Simulation summary

Co2NiTa, film with its surfaces parallel to the (100) planes, ~9 Å thick by DFT-HSE06 => computed E_g 0.00 eV
MgPd2Sb in Fm-3m by WC => density of states within about 0.2 eV of the Fermi energy 0.330 states/eV per atom, Fermi velocity averaged over the Fermi surface 7.702 10⁵ m/s
BiCHf2 in P6_3/mmc, (11-20) face, 5.1 Å thick by DFT-HSE06 => computed E_g 0.00 eV
PtPdTeSe3 in Pc, (010) surface, 18.0 Å film by DFT-HSE06 (remark: doubtful: it includes the strain energy of another functional's geometry) => E_surf 0.81 J m⁻²
CaO2Sb2Se3Sr in Cm by SCAN => hole effective mass (harmonic mean over directions) 0.281 mₑ
La9MgSn2 in P4/mmm by EV93 => density of states within about 0.4 eV of the Fermi energy 1.329 states/eV per atom
Zr5Ru in C2/m, Hf substituting for Zr (13-fold site), 1 in 30 by WC => density of states within about 0.4 eV of the Fermi energy 1.182 states/eV per atom
O12Pb3SrTi4 in Amm2, Sb_Pb center (site 1 of 3), sublattice concentration 1/6 by DFT-r2SCAN => cell parameter a 7.776 Å, cell length b 7.745 Å, unit cell dimension c 8.510 Å, average distance from the dopant site to its 4 nearest neighbors 2.109 Å, per-atom volume change ΔV/V_0 -0.524 %
Nb2W5Mo5 in C2/m, Re substituting for W (next to 3 Mo, 2 Nb and 3 W), 6.67% Re by DFT-r2SCAN => density of states within about 0.4 eV of the Fermi energy 0.462 states/eV per atom
Co2Hf4SbSn in P-1 by DFT-HSE06 (remark: doubtful: it includes the strain energy of another functional's geometry) => mixing energy relative to Hf2CoSn and Hf2CoSb in the P21/m structure 0.970 meV/atom
Pt3Ni5 in P4/mmm, (110) surface, 7.5 Å film by DFT-PBEsol => density of states within about 0.2 eV of the Fermi energy 1.719 states/eV per atom, spin polarisation in the vicinity of the Fermi level -56.92 %, maximum local spin moment 0.745 μB
InGaN2 in Amm2 by DFT-HSE06 => cell parameter a 3.340 Å, cell length b 13.44 Å, unit cell dimension c 9.467 Å
Ag7Au3Zn in P3 by DFT-HSE06 (remark: doubtful) => density of states within about 0.4 eV of the Fermi energy 0.207 states/eV per atom
GeSc2Te4 in R3m by rev-vdW-DF2 => density of states within about 0.4 eV of the Fermi energy 0.238 states/eV per atom
Br3CsSr in R3c, (11-20) face, 8.4 Å thick by DFT-PBEsol => IP 6.51 eV
ordered Mg0.5Zn0.5Te in Pna2_1, (010) face, 8.9 Å thick by r²SCAN+D3(BJ)+SOC => IP 5.67 eV
Al3Pd4Ti in R-3m by HSE12 => density of states within about 0.2 eV of the Fermi energy 0.346 states/eV per atom
Ga3PSb2 in R3, Ge_Ga center (site 3 of 4), sublattice concentration 1/24 by N12 (remark: doubtful: it includes the strain energy of another functional's geometry) => energy of substitution 0.93 eV
ZrTiN in Pmmn, (010) surface, 10.3 Å film by rMS-RPBEl => density of states within about 0.2 eV of the Fermi energy 0.715 states/eV per atom
Cu3Ge2La in P6_3/mmc, Ga_Ge center, sublattice concentration 1/12 by DFT-r2SCAN => energy of substitution 0.04 eV
Al3GePd3Pt in R3, Li_Pd center, sublattice concentration 1/12 by DFT-r2SCAN => density of states within about 0.4 eV of the Fermi energy 0.264 states/eV per atom
CoFe2Rh6Ti3 in C2/m by PET-OMat-S (machine-learned potential) => formation energy per atom -0.49 eV/atom
Ge2NiPdPt2 in P3m1 by HISS => computed E_g 0.00 eV
Ca3Pt3Cu in Cmcm, neutral C interstitial, 42-atom cell by GAM => density of states within about 0.4 eV of the Fermi energy 0.407 states/eV per atom
Ni5Ru4V4 in I4/m, (101) face, 10.4 Å thick by HISS => work function φ 4.16 eV
TiMoN2 in P-3m1, (10-10) surface, 7.4 Å film by DFT-r2SCAN => work function φ 4.28 eV
Zr3TiTe8 in R-3m, sheet, 3 layers by TM (remark: doubtful) => density of states within about 0.2 eV of the Fermi energy 0.259 states/eV per atom
WC-type NbN in P-6m2, Mo substituting for Nb, 12.5% Mo by vdW-DF-cx => density of states within about 0.4 eV of the Fermi energy 0.172 states/eV per atom
Sc2AsSe in P63/mmc by LAK => density of states within about 0.4 eV of the Fermi energy 0.420 states/eV per atom
B4CrFeNb4 in P4/m by DFT (LDA) => density of states within about 0.4 eV of the Fermi energy 0.454 states/eV per atom, spin polarisation in the vicinity of the Fermi level 20.65 %, polycrystalline shear modulus in the Voigt-Reuss-Hill approximation 185.7 GPa, E_VRH 457.0 GPa, maximum zone-centre phonon frequency ω_max of the modelled cell 714.4 1/cm, maximum local spin moment 1.473 μB
GaInSTe in P-3m1, 2D slab, 3 ML by r²SCAN+D3(BJ) => computed direct band gap 0.254 eV
SiTe2 in C2/c by rVV10 => computed highest occupied to lowest unoccupied eigenvalue gap 0.000 eV